Computed values

tetragonal ScHfTi2Sb2 (I4mm, #107), Ti-site Ta (Ta_Ti), 1 in 10
functional: r²SCAN
substitution energy: 0.5 eV

trigonal In3B3P5As (P3m1, #156), B-site Si (Si_B) (next to 3 As and 1 P), 1 in 9
functional: r2SCAN-L
remark: doubtful: it includes the strain energy of another functional's geometry
substitution energy: -0.2 eV

rhombohedral Hf3Zr4N7 (R3, #146), N-site S (S_N) (site 2 of 3), 1 in 14
functional: r²SCAN
remark: doubtful
substitution energy: 2.4 eV

SrCa3Cu4 (P3m1), Mg substituting for Ca (site 3 of 3), 1 in 12
functional: SevenNet-l3i5 (machine-learned potential)
substitution energy: 0.7 eV

monoclinic Ta3V2C5 (C2/m, #12), C-site Ge (Ge_C) (next to 3 Ta and 3 V), 1 in 15
functional: PBEsol
substitution energy: 2.6 eV

Nb2W2S5Se3 (Pm), P substituting for Se (site 1 of 3), 1 in 6
functional: HSE06+D3(BJ)
substitution energy: 1.8 eV

triclinic In2Al4As3Sb3 (P1, #1), As-site S (S_As) (next to 3 Al and 1 In), 1 in 6
functional: r²SCAN
substitution energy: 0.4 eV

inverse perovskite Ti3InN, In-site Fe (Fe_In), 1 in 8
functional: r2SCAN+rVV10
remark: doubtful: the cells may differ in a second way, such as a distortion that only some of them made, so their differences needn't come from the stated change
substitution energy: 0.0 eV

monoclinic Ag2ZnSiO4 (Pc, #7), Zn-site As (As_Zn), 1 in 4
functional: HSE06
remark: doubtful: it includes the strain energy of another functional's geometry
substitution energy: 3.2 eV

tetragonal TaP (I4_1md, #109), P-site Cl (Cl_P), 1 in 18
functional: r2SCAN+rVV10
remark: doubtful
substitution energy: 2.0 eV

trigonal InSiTe3 (P-31m, #162), Te-site Be (Be_Te), 1 in 18
functional: r2SCAN+D3(BJ)
substitution energy: 2.7 eV

scheelite-type ScVO4, Sc-site Ru (Ru_Sc), 1 in 10
functional: r2SCAN+D3(BJ)-ATM
substitution energy: 9.0 eV

Ta2GaC MAX phase (P63/mmc), Pb substituting for Ta, 1 in 16
functional: rev-vdW-DF2
remark: doubtful: it includes the strain energy of another functional's geometry
substitution energy: 5.4 eV

tetragonal Zn2AlTe4 (P-42m, #111), Zn-site Ni (Ni_Zn), 1 in 8
functional: PET-OMat-S (machine-learned potential)
substitution energy: 1.0 eV

orthorhombic Fe2AgS3 (Cmce, #64), S-site Bi (Bi_S) (4-fold site), 1 in 12
functional: PBEsol
remark: doubtful: it relaxed to a cell whose proportions differ from the given one's by over 8%
substitution energy: 1.7 eV

cubic Ba2FeNbO6 (Fm-3m, #225), O-site S (S_O), 1 in 24
functional: r2SCAN+rVV10
remark: not the ground state
substitution energy: 3.9 eV

hexagonal InAl2P2As (P6_3mc, #186), As-site Si (Si_As), 1 in 8
functional: PET-OMat-S (machine-learned potential)
substitution energy: 1.4 eV

LaNi2Ga (R-3m), Co substituting for Ni, 1 in 16
functional: LDA
remark: doubtful: it includes the strain energy of another functional's geometry
substitution energy: 0.3 eV

hexagonal PuGa3 (P6_3/mmc, #194), Ga-site Zn (Zn_Ga), 1 in 18
functional: LDA
remark: not the ground state; doubtful: it includes the strain energy of another functional's geometry
substitution energy: 0.6 eV

cubic MgRuRhSi (F-43m, #216), Si-site Ge (Ge_Si), 1 in 8
functional: r2SCAN-L
remark: doubtful: it includes the strain energy of another functional's geometry
substitution energy: 0.6 eV

Ti8SiC3 (R-3m), Hf substituting for Ti (3-fold site), 1 in 16
functional: MS-B86bl
remark: doubtful: it includes the strain energy of another functional's geometry
substitution energy: -0.4 eV

tetragonal NbRh5Si (P4/mmm, #123), Rh-site Ir (Ir_Rh) (11-fold site), 1 in 20
functional: PBEsol
substitution energy: 0.1 eV

rhombohedral Mg8LaSb6 (R-3, #148), Sb-site Pb (Pb_Sb), 1 in 12
functional: HSE06
remark: doubtful: it includes the strain energy of another functional's geometry
substitution energy: 0.8 eV

monoclinic HfZrTa2Se8 (Cm, #8), Ta-site W (W_Ta) (site 2 of 2), 1 in 4
functional: r2SCAN-L
remark: doubtful: it includes the strain energy of another functional's geometry
substitution energy: 1.6 eV